PET-MAD-S 1.6 (machine-learned potential) gives a freestanding sheet of Hf6S10TeSe an enthalpy of mixing from the two-dimensional end members Hf3S5Se and Hf3S5Te of the same structure type of -0.188 meV atom⁻¹.